Calculated properties

1. HfPdCo (space group I4mm): PBEsol lowest optical phonon at the zone centre (negative if imaginary) 123.4 cm⁻¹
2. Hg3Cu7 (space group C2/m), -1.5% axial strain in the [001] direction: r²SCAN longest distance from Hg to its first shell of neighbours 2.960 Å, mean transverse strain 0.526 %
3. LaIrC2 (space group P41): r²SCAN volume 15 Å³/atom
4. AuPd4Sb (space group R-3m): PBEsol volume 19 Å³/atom